Calculations on the reaction MoO2Cl2 → MoO2Cl2* (between the inhibitors) at a full inhibitor layer of 2,2,6,6-tetramethyl-3,5-heptanedione (enol) (bound by Hthd → C11H19O2* + ½ H2; 1.7 per nm²) on clean TiN(100) (1.78 nm² slab cell, gas phase at 10 Pa) with transition-state theory on r²SCAN+rVV10 (remark: not checked against measurements; from a constrained structure, not a true saddle; its electronic state is in doubt; the adsorbed precursor is ionized, so this holds only at about one per cell; the top may be a constrained point on the way into the layer; with estimated vibrations) yield a log10 of the first-order pre-exponential factor for reaction of the adsorbed species in s⁻¹ at 400 °C of 12.2 and a log10 of the first-order rate constant for reaction of the adsorbed species, in s⁻¹, at 400 °C of 10.2. Calculations on the reaction Hf(NMe2)4 → Hf(NMe2)3* + NMe2* (Hf(NMe2)4 = tetrakis(dimethylamido)hafnium) at a full inhibitor layer of aniline (bound by aniline + OH* → C6H6N* + H2O; 4.6 per nm²) on hydroxylated (-111) surface of monoclinic HfO2 with terminal and bridging OH coverages of 2.3 and 2.3 nm⁻², respectively (1.31 nm² slab cell, gas phase at 10 Pa) with transition-state theory on r²SCAN+rVV10 (remark: not checked against measurements; from a constrained structure, not a true saddle; the inhibitors move aside, over an unknown barrier; with estimated vibrations) yield a log10 of the first-order pre-exponential factor for reaction of the adsorbed species in s⁻¹ at 250 °C of 6.5 and a log10 of the first-order rate constant for reaction of the adsorbed species, in s⁻¹, at 250 °C of -109.8. Calculations on the reaction Ru(EtCp)2 → Ru(EtCp)* + EtCp* (Ru(EtCp)2 = bis(ethylcyclopentadienyl)ruthenium) at a full inhibitor layer of butanethiol (bound by BuSH → C4H9S* + ½ H2; 6.1 per nm²) on bare W(110) (1.48 nm² cell, gas at 10 Pa) with transition-state theory on r²SCAN+rVV10 (remark: not checked against measurements; from a constrained structure, not a true saddle; the inhibitors move aside, over an unknown barrier; with estimated vibrations) yield a log10 of the first-order pre-exponential factor for reaction of the adsorbed species in s⁻¹ at 250 °C of 12.6 and a log10 of the first-order rate constant for reaction of the adsorbed species, in s⁻¹, at 250 °C of -85.0. With transition-state theory on r²SCAN+rVV10, we obtain for the reaction Ru(tmm)(CO)3 → C7H5O3Ru* + H* (by C-H scission; Ru(tmm)(CO)3 = tricarbonyl(trimethylenemethane)ruthenium) at a full inhibitor layer of 1,2-ethanedithiol (bound by ethanedithiol → C2H5S2* + ½ H2; 3.2 per nm²) on clean ruthenium (0001) surface (1.57 nm² slab cell, gas phase at 10 Pa) (remark: not checked against measurements; with estimated vibrations) a log10 of the first-order pre-exponential factor for reaction of the adsorbed species in s⁻¹ at 250 °C of 12.5 and a log10 of the first-order rate constant for reaction of the adsorbed species, in s⁻¹, at 250 °C of 2.3. Calculations on the reaction [CH3O3S]* + Ru(tmm)(CO)3 → [CH3O3S]Ru(tmm)(CO)2* + CO (Ru(tmm)(CO)3 = tricarbonyl(trimethylenemethane)ruthenium) at a full inhibitor layer of methanesulfonic acid (bound by MeSO3H → CH3SO3* + ½ H2; 5.4 per nm²), less one molecule per cell, on clean copper (111) surface (1.48 nm² slab cell, gas phase at 10 Pa) with transition-state theory on r²SCAN+rVV10 (remark: not checked against measurements; the reference layer relaxed to a lower form; with estimated vibrations) yield a log10 of the first-order pre-exponential factor for reaction of the adsorbed species in s⁻¹ at 250 °C of 12.6, a log10 of the first-order rate constant for reaction of the adsorbed species, in s⁻¹, at 250 °C of -4.5, an Arrhenius activation energy of the gaseous product's desorption step, 250 °C of 0.27 eV and a lg(A/s⁻¹), desorption of the gaseous product, T = 250 °C of 14.5.